DFT results

According to rVV10, C6H8O4 in P1 (+1.2% biaxial strain in the (010) plane) (remark: doubtful) has a hole mass (harmonic mean over directions) of 4.657 m_e.

At the WC level, ZnMoO4 in Cmcm (remark: doubtful) shows a hole mass (harmonic mean over directions) of 1.532 m_e.

According to r²SCAN, monoclinic Cd2 Hg2 S7 Se1 Zn4 in Pm (+3% shear, axes [010] and [001]) has a hole mass (harmonic mean over directions) of 0.356 m_e, an energy relative to the unstrained cell of 1.092 meV/atom and a shear stress of 0.497 GPa.

At the GLLB-SC level, monoclinic Ge6 S1 Se4 Te1 in Cm shows a hole mass (harmonic mean over directions) of 0.202 m_e.